Computed values

Formula & System & Functional & Remark & Result \\
\hline
Mg-Hf co-doped wurtzite AlN with 16.7% Mg and 16.7% Hf on the cation sites & (0001) film at +2% biaxial strain, one quasi-random Al32Mg8Hf8N48 cell & r2SCAN meta-GGA & not checked against measurements & c-axis longitudinal speed of sound under open-circuit conditions 7.41 km s⁻¹ \\
amorphous TiO2 with 4.1 OH per nm² & reaction O-[C6H11]* + Ru(EtCp)2 → O-Ru(EtCp)* + [C6H11]EtCp (Ru(EtCp)2 = bis(ethylcyclopentadienyl)ruthenium) at a full inhibitor layer of 3-hexyne (bound by hexyne + H* → C6H11*; 2.7 per nm²), less one molecule per cell,, 1.46 nm² cell & HSE06-D3(BJ)//r2SCAN+rVV10 & not checked against measurements; an unconfirmed saddle; one patch of a glass that a learned potential made & ΔE‡ relative to the separated reactants 1.52 eV; activation energy from the adsorbed state 2.70 eV \\
amorphous form of Ga$_2$O$_3$ & Ga atom (bonded to 5 O; 2.89 Å from the defect) at an O vacancy holding two H (charge +2; as one H on metal and a hydroxyl; the missing O was bonded to 3 Ga; nearest metals Ga at 1.8 Å, Ga at 1.8 Å, Ga at 2.6 Å, Ga at 3.1 Å and Ga at 3.5 Å) & HSE06 on r2SCAN geometries & such values missed their lab check; a learned potential made the glass & ⁷¹Ga quadrupole coupling constant (C_Q) 18.1 MHz \\
amorphous HfO$_2$ on an amorphous Al$_2$O$_3$ substrate & Al atom (bonded to 5 O at 1.79 to 2.19 Å; 1.7 Å from the defect's centre; 2.0 Å into the amorphous Al2O3 from the interface) at an O vacancy (charge +2; 0.3 Å into the amorphous Al2O3 from the interface) in a stack & HSE06 ΔSCF & atoms' shifts narrowly missed their lab check; one small model of the interface; includes a wider rearrangement of the stack; atoms move off their sites; the defect has rebonded away from its first site; the frozen core made Al's shifts 12% off in test molecules & defect-induced shift in the Al 2p binding energy of the same atom 0.50 eV \\